Simulation summary

Formula, Symmetry, Method, Result
UOIBr, Pc, r2SCAN+rVV10, exfoliation energy 15.8 meV/Å²; exfoliation energy 53 meV/atom; layer step in vacuum level 0.16 eV; layer net moment 2 μB per formula unit
KBr2F8, "C2/m, no. 12", r2SCAN+rVV10, exfoliation energy 12.6 meV/Å²; exfoliation energy 38 meV/atom; exfoliation energy from a better stacking 13.6 meV/Å²; layer ionisation energy 7.74 eV
AlTa2Te4, "P2_1/c, no. 14", r2SCAN+rVV10, exfoliation energy 20.7 meV/Å²; exfoliation energy 78 meV/atom; layer states at Fermi level 0.43 per eV per atom; layer work function 4.84 eV; layer thickness between outermost nuclei 3.67 Å
Ga2(SO4)(TeO3)(OH)2, "P2_1/m, no. 11", r2SCAN+rVV10, exfoliation energy 54.6 meV/Å²; exfoliation energy 89 meV/atom; exfoliation energy without relaxing the layer 73.0 meV/Å²
SrPb2As2, "R-3m, no. 166", r2SCAN+rVV10, exfoliation energy 28.0 meV/Å²; exfoliation energy 89 meV/atom; layer ionisation energy 3.95 eV; layer electron affinity 2.88 eV
sodium hexachloroplumbate(IV), "R-3, no. 148", r2SCAN+rVV10, exfoliation energy 9.9 meV/Å²; exfoliation energy 45 meV/atom; layer ionisation energy 8.59 eV
InOAt, "Pmmn, no. 59", r2SCAN+rVV10, exfoliation energy 18.2 meV/Å²; exfoliation energy 48 meV/atom; layer ionisation energy 5.22 eV
C7H7BF3KO, Pca21, r2SCAN+rVV10, exfoliation energy 10.8 meV/Å²; exfoliation energy 7 meV/atom; layer ionisation energy 5.40 eV; layer electron affinity 1.22 eV